DFT results

| Formula | Case | Method | Remark | Result |
|---|---|---|---|---|
| reaction Ti(CH3CH(CH3)OH)(CH3CH(CH3)O)N* → Ti(CH3CH(CH3)O)N* + CH3CH(CH3)OH* on N/Ti-terminated TiN(100) | - | RPBE//rev-vdW-DF2 | this method puts whole depositions too far uphill | reaction energy with each species adsorbed separately 0.66 eV |
| splitting of surface-bound SiFI into surface-bound SiF and one iodine adatom on the silicon/titanium-terminated (131) face of C54 TiSi$_{2}$ (a-axis shortest, c-axis longest) | - | optB88-vdW//rev-vdW-DF2 | not checked against measurements | reaction energy with each species adsorbed separately -0.29 eV |
| polar orthorhombic (Pca21) Hf0.5Zr0.5O2 with Sc on 6.25% of the cation sites and compensating vacancies on 1.56% of the O sites | stress-free, one quasi-random Hf15Zr15Sc2O63 cell, uniform polarization reversal with the polar and spacer layers swapping roles | DFT (PBEsol) | the same calculation in r2SCAN+rVV10 missed its lab check; another path to the same state is lower; real films switch at far lower fields | intrinsic coercive field from max. dE/dP along the path, forward switching 16.9 MV/cm; E$_{c}$,int from the path's maximum slope, backward direction 14.5 MV/cm |
| the gas-phase dissociative electron attachment e⁻ + As(SiMe3)Cl2 → AsCl2 + SiMe3⁻ | - | r2SCAN-D4//ωB97X-D3(BJ) | not checked against measurements | thermochemical threshold E$_{th}$(0 K) 1.88 eV |
| isolated S⁰–S⁰ atom pair | lowest of the calculated electronic states | scalar-relativistic r2SCAN | - | highest occupied orbital eigenvalue ε$_{H}$ at 0.15 Å -3.67 eV; highest occupied orbital eigenvalue ε$_{H}$ at 0.2 Å -2.45 eV; highest occupied orbital eigenvalue ε$_{H}$ at 0.25 Å -6.13 eV; highest occupied orbital eigenvalue ε$_{H}$ at 0.3 Å -8.62 eV; highest occupied orbital eigenvalue ε$_{H}$ at 0.35 Å -8.98 eV; highest occupied orbital eigenvalue ε$_{H}$ at 0.4 Å -7.36 eV |
| the gas-phase dissociative ionization e⁻ + AlH(SH) → Al(SH)⁺ + H + 2 e⁻ | - | ωB97M-V//ωB97X-D3(BJ) | not checked against measurements | thermochemical threshold E$_{th}$(0 K) 10.19 eV |
| amorphous multicomponent oxide with In, Ga and Zn cations in a mole ratio of 3:1:2 | Zn atom (bonded to 5 O; 3.50 Å from the defect) at an O vacancy holding one H (charge -1; as H on metal; the missing O was bonded to 2 In and 1 Ga; nearest metals In at 2.0 Å, In at 2.3 Å, Ga at 2.4 Å, Ga at 3.0 Å and Zn at 3.5 Å) | LAK on r2SCAN geometries | such values missed their lab check; a learned potential made the glass; metals trap two of the electrons, and in HSE06 such forms are almost never as stable as charge +1 | ⁶⁷Zn NMR quadrupolar coupling parameter C_Q 18.5 MHz |
| isolated Ru atom on Cu(100) precovered with 1/4 monolayer of O | - | RPBE | the same calculation in r2SCAN+rVV10 missed its lab check on metal adatoms; a lower site may have been missed; the adatom is metastable, as it's lower once it enters or rearranges the surface; functionals disagree on its spin; the added element's arrangement is assumed | ΔE$_{ads}$ from the free atom (negative = exothermic) -3.552 eV |
| N-doped Si (Fd-3m, 7.7×10²⁰ cm⁻³, 1.56 at.% substitutional N) | neutral impurities periodically arranged on sites of 3m symmetry, undoped crystal's r2SCAN cell dimensions, no spin-orbit interaction | HSE06 on r2SCAN geometries | not checked against measurements; another form is close in energy, and other methods may prefer it; one dopant per cell can't show mixed charge states | host-band free-carrier count per dopant 0.00 |
| stack of SiO2 on Si(001) (model 4) | interface ID: 2 | TASK | one small model of the interface; the same calculation in HSE06 missed its lab check | height of the Si valence band maximum above that of amorphous SiO$_{2}$ 3.76 eV; conduction band offset, E$_{C}$(a-SiO$_{2}$) − E$_{C}$(Si) 3.73 eV |
| a-Al$_{2}$O$_{3}$ with Mo(110) top and bottom electrodes | O atom (bonded to 3 Al at 1.76 to 1.82 Å; 4.9 Å into the amorphous Al2O3 from the electrode's outer plane) in a stack | PBEsol ΔSCF on r2SCAN geometries | atoms' shifts narrowly missed their lab check; one small model of the interface; the stack has a lower, rebuilt form; the oxide's binding energies are probably too high | E$_{B}$(O 1s) relative to E$_{F}$, calibrated to one measured peak 532.14 eV |
| perovskite SrTiO3 with 1 Hf for Ti in 4 formula units | (110) film at +2% biaxial strain, space group P1 | r2SCAN+rVV10 | not checked against measurements; for one orientation of the dopants | strain energy referenced to the fully relaxed, stress-free cell 41.0 meV per formula unit; average in-plane stress σ$_{avg}$ (> 0 for tension) 5.4 GPa |
| the gas-phase reaction Ag(NEt2) → Ag(NHEt) + C2H4 | - | PBE0-D3(BJ) | not checked against measurements | ΔH‡ (298 K), one step 198.2 kJ mol⁻¹; single-step entropy of the transition state relative to the reactants at 298 K and 1 bar 3 J/(mol K) |
| gaseous WO2Cl2 | name: dichlorodioxotungsten | ωB97M-V//ωB97X-D3(BJ) | - | cation relaxation energy (E$_{relaxed}$ − E$_{neutral}$ geometry) -0.29 eV; anion relaxation energy (E$_{relaxed}$ − E$_{neutral}$ geometry) -0.64 eV |
| gaseous Nb(OEt)3 | name: triethoxoniobium | ωB97M-V//ωB97X-D3(BJ) | not checked against measurements | vertical ionization potential 5.75 eV; AIE 5.64 eV |
| gaseous Fe(iPr-fmd)3 | iPr-fmd: N,N'-diisopropylformamidinato | ωB97M(2)//PBE0-D3(BJ) | a ground state's spin is unsure | energy of the doublet relative to the sextet -39.8 kJ/mol; energy of the quartet relative to the sextet 31.3 kJ/mol |
| C-type dysprosium(III) oxide | Al dopant on a Dy site, substitutional site 8a, coordination number 6 with O ligands, mean bond length at the site 2.28 Å | HSE06 hybrid DFT | - | d$_{min}$(Al–O), q = 0 2.02 Å; distance of the Al atom from the lattice site, charge 0 0.01 Å |
| gaseous Htfac | name: trifluoroacetylacetone (enol) | r2SCAN-D4//ωB97X-D3(BJ) | this method's mean absolute error is over its lab check's limit | vertical ionization potential 9.78 eV; adiabatic electron affinity 0.95 eV |
| the Σ35 (513)[11-2] symmetric tilt grain boundary in bcc Ta | - | RPBE | the same calculation in r2SCAN missed its lab check; may depend on the cell's size | grain boundary formation energy 1.427 J/m² |
| isolated N⁰–Pb⁰ atom pair | lowest state identified, atoms colliding head-on, vs. initial relative kinetic energy | scalar-relativistic r2SCAN | not checked against measurements; lacks spin-orbit coupling, which matters here | internuclear separation at closest approach for E = 1 eV 1.572 Å; internuclear separation at closest approach for E = 3 eV 1.503 Å; internuclear separation at closest approach for E = 10 eV 1.362 Å; internuclear separation at closest approach for E = 30 eV 1.174 Å; internuclear separation at closest approach for E = 100 eV 0.927 Å; internuclear separation at closest approach for E = 300 eV 0.702 Å |
| c-indium sesquioxide | complex formed by a C dopant on an O site and the H interstitial, charge-state-specific ground-state geometry | DD-r2SCAN | not checked against measurements | relaxation volume for q = -1, E$_{F}$ at the VBM 7.6 Å³; V$_{rel}$ (q = -1, E$_{F}$ = CBM) 1.9 Å³; lower bound over defect orientations of the formation energy change per unit tensile biaxial strain in the (001) plane, charge -1, Fermi level at VBM -107 meV/%; upper bound over defect orientations of the formation energy change per unit tensile biaxial strain in the (001) plane, charge -1, Fermi level at VBM -70 meV/%; lowest slope of formation energy vs. tensile strain among defect orientations, uniaxial stress along [110], charge -1, Fermi level at the valence band maximum -43 meV/%; formation energy change per unit tensile strain under [110] uniaxial stress, highest value over orientations, q = -1, E$_{F}$ at the valence band maximum -22 meV/% |
| gaseous trimethylamine (NMe3) | C atom (bonded to 3 H and N; one of 3 alike), isolated molecule | PBEsol ΔSCF on r2SCAN+rVV10 geometries | - | C 1s binding energy (referenced to the vacuum level, calibrated to one measured line) 291.28 eV; C 1s chemical shift referenced to the carbon atom bonded to 4 H in the free CH$_{4}$ molecule 0.44 eV |
| borophosphosilicate glass (BPSG) with 3 B and 2 P atoms per 14 Si atoms (Si$_{28}$B$_{6}$P$_{4}$O$_{75}$ cell) | one H2O molecule, one cell's bottleneck, ring composition 6 Si, 3 B, 1 P, 10 O, center 1.98 Å from the nearest unperturbed host atom, shortest guest–host distance 1.77 Å (H–O) | transition-state theory on r2SCAN+rVV10 | not checked against measurements; the glass is a bond-switching model; may hold only below about 10^2 Pa; uncertain by an order of magnitude or more; a real film may be far more permeable | cell-specific log10 permeability (mol/(m s Pa), dilute gas, T = 25 °C) -17.8 |
| bixbyite-structure Y$_{2}$O$_{3}$(111) fluorinated to 3.1 F per nm² | reaction Y* + F* + SiCl4(g) → YCl* + SiFCl3(g) at a top Y atom (originally bonded to 3 O and 3 F), cell area 1.94 nm² | ωB97M-V//r2SCAN+rVV10 | not checked against measurements | energy of reaction for ligand uptake -0.54 eV |
| N guest atoms at the symmetric (10-11)[1-210] tilt boundary of hcp Ru | interstitial, 2.53 solute atoms/nm² | r2SCAN meta-GGA | - | d$_{min}$(N-Ru) 1.91 Å; Q$_{Bader}$ of solute N -1.05 e; dilation normal to the GB plane relative to the clean GB 0.14 Å |
| H at the Ir/TaN coincidence phase boundary, (111) plane of Ir against the N-terminated (0001) plane of WC-type TaN | one impurity atom per 1.02 nm², near-coincidence match of 16:13 surface cells, in-plane rotation 13.9°, misfit accommodated by straining TaN 2.7% and 2.7% | r2SCAN meta-GGA | this method missed its lab check; an idealized interface, with no sites tried inside the TaN; the fracture surfaces are metastable | Rice-Wang strengthening energy per solute atom (positive = strengthening, negative = embrittling), solute remaining on the TaN surface -1.10 eV; solute-induced change in the work of separation per unit area, with the solute left on the TaN fracture surface -0.17 J/m² |
| the gas-phase dissociative ionization e⁻ + Hdmap → (CH3)2NCH2C(CH3)OH + H⁺ + 2 e⁻ | parent molecule: 1-dimethylamino-2-propanol | ωB97M-V//ωB97X-D3(BJ) | - | thermochemical threshold E$_{th}$(0 K) 17.32 eV |
| gas-phase reaction Y(iPr-amd)3 + H2O → Y(OH)(iPr-amd)2 + HiPr-amd | iPr-amd: N,N'-diisopropylacetamidinato | transition-state theory on PBE0-D3(BJ) | not checked against measurements; the saddle lies below the separated products; the reactants first form a complex; the barrier from the reactants' complex may be much higher | log10 of the pseudo-first-order rate coefficient (s⁻¹) at 200 °C under 100 Pa of the co-reactant 5.9; log10 of the pseudo-first-order rate coefficient (s⁻¹) at 300 °C under 100 Pa of the co-reactant 5.7; log10 of the pseudo-first-order rate coefficient (s⁻¹) at 400 °C under 100 Pa of the co-reactant 5.1 |
| gaseous PtCl(CO)2 | name: dicarbonylchloroplatinum | binary-encounter-Bethe (BEB) theory on Hartree-Fock orbitals with an ωB97M-V threshold | not checked against measurements; Hartree-Fock's electronic state may differ from DFT's | total electron-impact ionization cross section at 10 eV 0.0888 Å²; total electron-impact ionization cross section at 12 eV 0.472 Å²; total electron-impact ionization cross section at 15 eV 1.75 Å²; total electron-impact ionization cross section at 20 eV 4.14 Å²; total electron-impact ionization cross section at 30 eV 8.25 Å²; total electron-impact ionization cross section at 50 eV 12.0 Å² |
| gas-phase dipolar dissociation e⁻ + Co(SiCl$_{3}$)(CO)$_{2}$ → Co(SiCl$_{3}$)(CO)⁻ + CO⁺ + e⁻ | - | PBE0-D3(BJ)//ωB97X-D3(BJ) | not checked against measurements; a ground state's spin is unsure | thermochemical threshold E$_{th}$(0 K) 12.89 eV |
| gaseous Ru(OMe) | name: methoxoruthenium | ωB97M-V without VV10//ωB97X-D3(BJ) | - | dipole moment 2.91 D |
| amorphous multicomponent oxide with In, Ga and Zn cations in a mole ratio of 10:1:1 | In atom (bonded to 5 O; 3.96 Å from the defect) at an O vacancy (charge +2; the missing O was bonded to 2 In, 1 Ga and 1 Zn; nearest metals Zn at 1.9 Å, In at 2.3 Å, In at 2.5 Å, Ga at 2.5 Å and Ga at 3.6 Å) | r2SCAN meta-GGA | not checked against measurements; a learned potential made the glass; without the cell's charged background, about 0.2 eV higher per unit of positive charge; with the core hole its sign may differ | ΔE$_{B}$(In 1s, initial state) with respect to the pristine-film In average 0.48 eV; initial-state In 1s core-level shift (CLS) from the same atom's binding energy in the pristine structure 0.23 eV |